According to HSE06, Ag2HgGeS2Te2 (C2) (-4.5% uniaxial strain along [010]) has a calculated band-gap energy of 0.74 eV.
At the HSE06 level, TaPd3 (Pmmn) shows a calculated band-gap energy of 0.00 eV.
At the HSE06 level, Sb₂Al₂N₃P (P3m1) shows a calculated band-gap energy of 0.00 eV.
At the HSE06+D3(BJ) level, YSI (R3̄m) shows a calculated band-gap energy of 3.38 eV.
At the PBEsol level, CsBe₄P₃ (P4/mmm) ([100] axis strained uniaxially by -1%) shows a calculated band-gap energy of 0.58 eV.
According to evGW@r²SCAN, OsRuP₄ (P2/m) has a calculated band-gap energy of 1.06 eV.
At the GW (G0W0 from PBEsol) level, VFeSb (F-43m) shows a calculated band-gap energy of 0.45 eV.
At the r²SCAN level, LaYTa₂O₈ (P2) (biaxially strained by +2.4% in the (001) plane, cell otherwise fixed) shows a calculated band-gap energy of 4.51 eV.